triclinic Ge₂As₂S₆ClF (P1̄), (0 0 1)-oriented surface
functional: DD-RSH-CAM, as a correction to r2SCAN+rVV10
ionisation energy (DD-RSH-CAM): 7.78 eV
DD-RSH-CAM electron affinity: 4.26 eV

titanite-type CaSi₂O₅, (1 0 0)-oriented surface
functional: DD-RSH-CAM, as a correction to r2SCAN+rVV10
ionisation energy (DD-RSH-CAM): 9.20 eV
DD-RSH-CAM electron affinity: 0.16 eV

tetragonal Ac₂S₃ (I4̄2d), (0 0 1)-oriented surface
functional: DD-RSH-CAM, as a correction to r2SCAN
ionisation energy (DD-RSH-CAM): 5.30 eV
DD-RSH-CAM electron affinity: 1.78 eV

monoclinic NaGeSiN₃ (Cc), (1 1 0)-oriented surface
functional: DD-RSH-CAM, as a correction to r2SCAN+rVV10
ionisation energy (DD-RSH-CAM): 5.92 eV
DD-RSH-CAM electron affinity: 0.08 eV

rhombohedral K₂Sr₈Te₉ (R3̄m), (0001)-oriented surface
functional: DD-RSH-CAM, as a correction to r2SCAN+rVV10
ionisation energy (DD-RSH-CAM): 1.85 eV
DD-RSH-CAM electron affinity: -1.14 eV

orthorhombic ordered In₀.₅Ga₀.₅Te (Pnma), (0 0 1)-oriented surface
functional: DD-RSH-CAM, as a correction to r2SCAN+rVV10
ionisation energy (DD-RSH-CAM): 4.96 eV
DD-RSH-CAM electron affinity: 3.67 eV

monoclinic GaTi₂VO₈ (Pc), (0 1 0)-oriented surface
functional: DD-RSH-CAM, as a correction to r2SCAN+rVV10
ionisation energy (DD-RSH-CAM): 9.76 eV
DD-RSH-CAM electron affinity: 6.17 eV

orthorhombic SrPtO₃ (Pbca), (0 0 1)-oriented surface
functional: DD-RSH-CAM, as a correction to r2SCAN
ionisation energy (DD-RSH-CAM): 5.87 eV
DD-RSH-CAM electron affinity: 0.79 eV

orthorhombic BaCu₂O₄ (Pnma), (1 0 0)-oriented surface
functional: DD-RSH-CAM, as a correction to r2SCAN+rVV10
ionisation energy (DD-RSH-CAM): 7.81 eV
DD-RSH-CAM electron affinity: 2.92 eV

triclinic In(SeO₄)(OH) (P1̄), (1 0 0)-oriented surface
functional: DD-RSH-CAM, as a correction to r2SCAN+rVV10
remark: about 0.9 eV less on a face of like energy
ionisation energy (DD-RSH-CAM): 12.59 eV
DD-RSH-CAM electron affinity: 5.16 eV

orthorhombic ordered CsLiSe₀.₅S₀.₅ (Pmma), (1 1 0)-oriented surface
functional: DD-RSH-CAM, as a correction to r2SCAN
ionisation energy (DD-RSH-CAM): 4.74 eV
DD-RSH-CAM electron affinity: 0.34 eV

triclinic Li₆Nb₅WOF₃₅ (P1), (0 0 1)-oriented surface
functional: DD-RSH-CAM, as a correction to r2SCAN+rVV10
ionisation energy (DD-RSH-CAM): 13.59 eV
DD-RSH-CAM electron affinity: 4.31 eV

Ba3V2O8 (R-3m), (0001) surface
functional: DD-RSH-CAM, as a correction to r2SCAN
ionisation energy (DD-RSH-CAM): 6.45 eV
DD-RSH-CAM electron affinity: -0.77 eV

trigonal CsAlMo₂O₈ (P3̄m1), (0001)-oriented surface
functional: DD-RSH-CAM, as a correction to r2SCAN+rVV10
ionisation energy (DD-RSH-CAM): 8.50 eV
DD-RSH-CAM electron affinity: 0.75 eV

greenockite (CdS), (101̄0)-oriented surface
functional: DD-RSH-CAM, as a correction to r2SCAN+rVV10
ionisation energy (DD-RSH-CAM): 7.12 eV
DD-RSH-CAM electron affinity: 4.29 eV
experiment: CdS (P63mc): ionisation energy = 7.21 eV, electron affinity = 4.5 eV (n-type)

monoclinic ordered Rb₀.₅KNa₀.₅Mg₃SnO₆ (C2/m), (0 0 1)-oriented surface
functional: DD-RSH-CAM, as a correction to r2SCAN+rVV10
ionisation energy (DD-RSH-CAM): 2.63 eV
DD-RSH-CAM electron affinity: -4.22 eV